Calculated properties

r2SCAN gives monoclinic Au5Ga in P21/m, No. 11 a formation energy from the elements of -0.04 eV per atom.

r2SCAN gives rhombohedral La2Pd6BSb in R-3m, No. 166 an average atomic basin volume of lanthanum from Bader analysis of 22.1 Å^3, an average atomic basin volume of palladium from Bader analysis of 19.9 Å^3, an average atomic basin volume of boron from Bader analysis of 6.1 Å^3 and an average atomic basin volume of antimony from Bader analysis of 24.7 Å^3.

r²SCAN+U gives triclinic La3NpO7 in P-1, No. 2 a per-atom electron population of the occupied Np(5f) states of 3.6, a centre of gravity of the occupied Np 5f states with respect to the top of the valence band of -1.64 eV, a per-atom electron population of the occupied O(2p) states of 4.7 and a centre of gravity of the occupied O 2p states with respect to the top of the valence band of -2.76 eV.

r2SCAN gives cubic Ir7Al in Fm-3m, No. 225 a mean atoms-in-molecules (AIM) charge on Ir of -0.33 e and a mean atoms-in-molecules (AIM) charge on Al of 2.30 e.

r²SCAN+rVV10 predicts that Y5PdTe4 in I4/m has a bulk resistivity times mean free path along the axis where the product is largest of 49.3 ×10⁻¹⁶ Ω m² and a transport spin polarisation of -28 %.

r2SCAN predicts that tetragonal Ca5Au2Sn in I4/mcm, No. 140 has a bare Drude plasma energy of 2.03 eV, a lowest volume plasmon energy Ep of 10.51 eV, a localised surface plasmon Q factor (−ε1/ε2) for 633 nm light of 0.23, a solar absorptance of an opaque sample of 44 %, a visible light transmittance of a 10 nm film of 36 % and a width of the hyperbolic region of 0.00 eV.

r²SCAN+rVV10 gives tetragonal Li2BeBr4 in I-42m, No. 121 a calculated Eg (direct) of 5.82 eV.

r²SCAN+rVV10 predicts that SiSb2 in Pbam has a NN Si–Sb separation of 2.57 angstrom.

r²SCAN+rVV10 predicts that monoclinic Cs2PaPu2Se6 in C2/m, No. 12 has a NN Pa–Se separation of 2.87 angstrom, a NN Pu–Se separation of 2.93 angstrom and a NN Cs–Se separation of 3.61 angstrom.

r2SCAN gives monoclinic Sc4CPS2 in P2/m, No. 10 (remark: metallic, and in good metals electrons carry most of the heat) a B/G of 1.37, a speed of sound (longitudinal) of 7.98 km/s, a transverse elastic wave velocity vt of 4.85 km/s, a vm of 5.36 km/s, a ΘD of 623 K and a glass limit of κ_lat of 1.5 W/(m·K).

r²SCAN shifted to the HSE06 gap predicts that monoclinic Nb2Fe2BiSb in Pm, No. 6 has a calculated absorption onset relative to the band gap of 0.76 eV, an absorption threshold for vertical transitions at α = 10 μm⁻¹ of 2.28 eV, an optical absorption coefficient for vertical transitions at a wavelength of 589 nm of 1.9 per μm and a limiting efficiency of a 0.5-micrometre-thick solar cell based on the direct absorption spectrum of 12.8 %.

r²SCAN+rVV10 predicts that Cs2PtCl4 in P4/mmm has a B/G of 1.71, a speed of sound (longitudinal) of 2.41 km/s, a transverse elastic wave velocity vt of 1.38 km/s, a vm of 1.53 km/s, a ΘD of 139 K and a glass limit of κ_lat of 0.27 W/(m·K).

HSE06 gives rhombohedral KNa2YBr6 in R3, No. 146 a calculated Eg (direct) of 5.82 eV, a calculated SOC-corrected band gap of 5.62 eV and a calculated minimum vertical band gap in the presence of SOC of 5.70 eV.

r2SCAN predicts that tetragonal YTi4Rh5 in P4/mmm, No. 123 has a bare Drude plasma energy of 3.82 eV, a minimum unscreened plasma energy over polarizations of 1.52 eV, a lowest volume plasmon energy Ep of 11.17 eV, a solar absorptance of an opaque sample of 44 %, a visible light transmittance of a 10 nm film of 28 % and a width of the hyperbolic region of 0.00 eV.

r2SCAN gives tetragonal Ba4SrAu5 in P4/mmm, No. 123 a real part ε1 of the complex permittivity for 633 nm light of -2.5 and an ε2 at 633 nm of 5.8.

r2SCAN predicts that MgNiZn3 in P1 has a Ni 3d contribution to N(EF) in states per eV per Ni atom of 0.42 and a Zn 3d contribution to N(EF) in states per eV per Zn atom of 0.006.

r²SCAN+U shifted to the HSE06 gap predicts that monoclinic V(PO4)(OH) in C2/c, No. 15 has a refractive index at 589 nm in a direction 57° from the a axis of 1.99, a real part of the refractive index for E ∥ b at 589 nm of 2.03 and a n (λ = 589 nm, E at 28° to c) of 2.15.

r2SCAN gives Cu5Au4 in P-1 a R(450 nm) of 53 %, a R(550 nm) of 62 %, a R(633 nm) of 68 % and a R(650 nm) of 70 %.

r²SCAN+U+rVV10 predicts that triclinic AgCrF6 in P-1, No. 2 has a C44 of 21.7 GPa, a C55 of 38.4 GPa, a C66 of 21.1 GPa, a C14 of -13.5 GPa, a C15 of 15.0 GPa and a C16 of 0.4 GPa.

r²SCAN+U gives monoclinic SrAgCrF6 in P21/c, No. 14 an energy above the convex hull of 0.0 meV per atom and a density ρ of 4.75 g/cm³.

r²SCAN+rVV10 shifted to the HSE06 gap predicts that tetragonal KBaNpS4 in I4mm, No. 107 has a calculated absorption onset relative to the band gap of 0.04 eV, an absorption threshold for vertical transitions at α = 10 μm⁻¹ of 1.71 eV, an optical absorption coefficient for vertical transitions at a wavelength of 589 nm of 18 per μm and a limiting efficiency of a 0.5-micrometre-thick solar cell based on the direct absorption spectrum of 30.5 %.

r2SCAN gives monoclinic WMo in C2/m, No. 12 a R(450 nm) of 56 %, a R(550 nm) of 57 %, a R(633 nm) of 58 % and a R(650 nm) of 58 %.

r2SCAN predicts that tetragonal NiIr2Cu in P4mm, No. 99 has a Ni 3d contribution to N(EF) in states per eV per Ni atom of 1.32, an Ir 5d contribution to N(EF) in states per eV per Ir atom of 0.94 and a Cu 3d contribution to N(EF) in states per eV per Cu atom of 0.22.

r2SCAN gives hexagonal ScHfPt4In2 in P-6m2, No. 187 a real part ε1 of the complex permittivity for 633 nm light of 1.7 and an ε2 at 633 nm of 11.